Relaxed structures from a DFT study of Al on Zr's site next to Ga on Hf's site in HfZrO4 (Pc); polar orthorhombic phase, Hf and Zr in alternate (001) planes

They can include metastable forms, forms that only their symmetry keeps from distorting, and reference structures, such as a clean host or a free molecule. Many lattices were held, and may come from another functional. Learned potentials proposed many of the starting structures, and made any amorphous part.

A supercell with the defect (1 Al, 1 Ga, 23 Hf, 96 O and 23 Zr atoms, charge -1, net moment 1 μB), relaxed in HSE06:
144
Lattice="-5.2731 -10.1022 5.0861 -5.25 5.0511 -10.1482 5.2808 -5.0511 -10.1641" pbc="T T T"
Al -0.376 -1.131 -17.483
O -1.386 -4.864 -16.519
O -1.435 0.131 -16.456
O -0.695 -2.178 -15.91
Hf -2.428 -6.237 -15.236
Hf 0.195 -3.853 -15.206
Hf -2.459 -1.194 -15.177
O -3.804 -5.224 -13.959
O -1.177 -4.87 -13.973
O -3.807 -0.174 -13.918
O -1.179 0.179 -13.937
O -1.907 -7.244 -13.458
O -4.541 -7.876 -13.427
O -4.55 -2.863 -13.421
O 0.722 -2.877 -13.395
O -1.914 -2.19 -13.404
Zr -2.782 -8.928 -12.685
Zr -5.408 -6.24 -12.671
Zr -0.138 -6.227 -12.688
Zr -2.789 -3.868 -12.677
Zr 2.503 -3.893 -12.652
Zr -0.158 -1.196 -12.668
Zr -2.806 1.202 -12.63
O -4.175 -10.32 -11.53
O -1.465 -9.95 -11.397
O -4.044 -5.23 -11.394
O 1.205 -5.22 -11.42
O -1.423 -4.878 -11.409
O -1.435 0.171 -11.381
O 3.86 -4.941 -11.334
O -4.122 -0.117 -11.347
O -3.366 -7.925 -10.86
O -5.993 -7.276 -10.877
O -0.732 -7.263 -10.894
O 1.919 -2.853 -10.875
O -3.352 -2.819 -10.884
O -5.999 -2.241 -10.872
O -0.725 -2.192 -10.85
O -3.36 2.226 -10.839
Hf -5.091 -8.968 -10.173
Hf 0.198 -3.879 -10.157
Hf -2.464 -11.299 -10.143
Hf 0.176 -8.911 -10.128
Hf -2.45 -6.243 -10.146
Hf -5.072 -3.865 -10.135
Hf -2.478 -1.142 -10.11
Ga -4.962 1.256 -10.094
Hf 2.942 -6.318 -10.041
O -6.354 0.273 -8.982
O -3.822 -10.28 -8.92
O -1.176 -9.94 -8.877
O -3.801 -5.214 -8.874
O 1.499 -5.232 -8.89
O -6.429 -4.869 -8.875
O -1.172 -4.879 -8.894
O -1.157 0.179 -8.86
O 4.213 -4.966 -8.777
O -3.793 0.004 -8.847
O -4.547 -7.919 -8.359
O 0.744 -7.896 -8.352
O -1.904 -7.247 -8.367
O -4.523 -2.806 -8.38
O -1.921 -12.297 -8.344
O -7.193 -7.225 -8.318
O 0.713 -2.887 -8.349
O -1.935 -2.155 -8.336
O -7.161 -2.132 -8.34
O 3.427 -7.211 -8.204
O -4.612 2.534 -8.202
Zr -0.144 -11.3 -7.587
Zr -2.787 -8.919 -7.616
Zr 2.506 -8.91 -7.612
Zr -5.406 -6.248 -7.598
Zr -0.139 -6.228 -7.607
Zr -2.777 -3.856 -7.599
Zr 2.513 -3.887 -7.612
Zr -8.041 -3.839 -7.594
Zr -0.129 -1.205 -7.61
Zr -5.4 -1.118 -7.646
Zr -2.722 1.196 -7.515
O -9.315 -5.221 -6.352
O -4.051 -10.281 -6.342
O 1.219 -10.267 -6.333
O -1.417 -9.926 -6.328
O -4.046 -5.218 -6.327
O 1.212 -5.241 -6.318
O -1.412 -4.872 -6.348
O -6.669 -4.85 -6.326
O -4.047 -0.167 -6.32
O -1.403 0.161 -6.299
O -0.725 -12.331 -5.813
O -3.354 -7.9 -5.815
O 1.917 -7.914 -5.781
O -5.978 -7.26 -5.798
O -0.716 -7.256 -5.826
O 1.92 -2.854 -5.82
O -8.632 -2.819 -5.837
O -3.342 -2.849 -5.793
O -5.974 -2.187 -5.812
O -0.719 -2.211 -5.805
O -3.337 2.161 -5.727
Hf -2.435 -11.289 -5.073
Hf -5.081 -8.928 -5.065
Hf 0.182 -8.916 -5.059
Hf -7.71 -6.2 -5.077
Hf -2.443 -6.226 -5.067
Hf -5.082 -3.857 -5.058
Hf 0.188 -3.877 -5.075
Hf 0.196 -14.019 -5.011
Hf -2.447 -1.194 -5.037
O -8.916 -5.052 -3.928
O -3.81 -10.284 -3.812
O -1.186 -9.948 -3.807
O -3.791 -5.226 -3.794
O -6.377 -4.904 -3.79
O -1.169 -4.88 -3.84
O -3.813 -0.175 -3.796
O -1.172 0.164 -3.758
O -1.92 -12.318 -3.298
O -4.58 -7.918 -3.284
O -1.921 -7.274 -3.322
O -7.284 -7.224 -3.259
O -4.559 -2.85 -3.271
O 0.723 -2.849 -3.309
O -1.92 -2.196 -3.273
Zr -2.784 -8.915 -2.528
Zr -5.421 -6.238 -2.507
Zr -0.173 -6.211 -2.492
Zr -2.792 -3.868 -2.505
Zr -0.149 -1.235 -2.477
O -1.588 -5.043 -1.379
O -4.057 -10.286 -1.249
O -1.437 -9.937 -1.248
O -4.147 -5.204 -1.235
O -3.387 -7.883 -0.751
O -6.028 -7.295 -0.741
O -3.353 -2.857 -0.67
O -0.714 -2.348 -0.719
Hf -2.461 -11.289 0.023
Hf -5.084 -8.939 0.03
Hf -2.469 -6.225 0.004
O -3.811 -10.258 1.267
O -3.807 -5.209 1.277
O -4.545 -7.891 1.77
